Computed values

We ran HLE17 on Hg2MgTe6Zn3 (#25) and found that its electron effective mass is 0.10 electron masses.
We ran PBEsol on Zn3Sn3Se2Te4 (C2/m) and found that its formation energy is -0.3 eV per atom.
When dehydroxylated pyrophyllite (Al2O11Si4) (#2) is calculated with r2SCAN+D3(BJ), the formation energy is -3.1 eV per atom.
When GeRhSc (#189) (uniaxial strain ε = +1.6% along [11-20]) is calculated with r2SCAN, the volume is 17 Å³ per atom.